Q: What does DFT-PBEsol give for Ag5AuIn2 (space group C222) (ε = +1.6% along [010], all other strain components zero)?
A: The mean distance to the closest neighbouring atom is 2.906 Å, the minimum first-shell distance around Ag is 2.906 Å and the longest Ag–neighbour distance in the first coordination sphere is 2.974 Å.

Task: estimate the DFT-PBEsol result for Cd3HgS3Se (space group Pm) (ε = +3% along [001], all other strain components zero).
Answer: mean distance to the closest neighbouring atom 2.569 Å, minimum first-shell distance around Hg 2.559 Å and longest Hg–neighbour distance in the first coordination sphere 2.655 Å

Task: estimate the DFT-r2SCAN result for a two-dimensional crystal of GeBiInTe4.
Answer: mean distance to the closest neighbouring atom 2.975 Å, distance between the outermost atomic planes 10.69 Å, unit cell dimension a 4.305 Å and average nearest-neighbor distance at the 6-coordinate In site 3.037 Å

Task: estimate the DFT-PBEsol result for Ta2O5 (space group I4/mmm) (remark: doubtful).
Answer: mean distance to the closest neighbouring atom 1.909 Å and shortest Ta–X distance (X any atom) 1.887 Å